Calculated properties

Calculations on the carbon–vacancy complex (CB–VB) in boron nitride (BN) (F-43m) (charge +1, spin 3/2, about Cs symmetry, nucleus: B with 4 N at 1.53 to 1.58 Å, 1.53 Å from the atom with the most spin, mean of 4 alike) with r2SCAN on HSE06 geometries yield a quadrupole coupling eQVzz/h of ¹¹B of 0.30 MHz and a net spin on the atom (in its Voronoi cell) of -0.007 electrons.